Computed values

Within r²SCAN, a tetragonal Pt4BaSi4(001) slab (I4/m, tetragonal) (slab thickness = 4.6 Å) (remark: doubtful) is found to have a density of states N(E) averaged over approximately E_F ± 0.2 eV of 0.322 states/eV per atom.
tetragonal GaZn4Ca5 (P4/mmm, tetragonal) was studied in vdW-DF, where its density of states N(E) averaged over approximately E_F ± 0.2 eV equals 0.641 states/eV per atom.